formula	case	method	r_Ga–C (breaking bond) [angstrom]	Mayer bond index of the breaking Ga···C bond	r_H–O (breaking bond) [angstrom]	Mayer bond index of the breaking H···O bond	r_Ga–O (forming bond) [angstrom]	Mayer bond order of the forming Ga-O bond
transition state for conversion of Ga(CH₃)(OH)₂ and H₂O into Ga(OH)₃ and CH₄ by homogeneous vapor-phase protonolysis	reaction path with spin multiplicity 1	ωB97X-D3(BJ)	2.17	0.59	1.26	0.41	1.95	0.64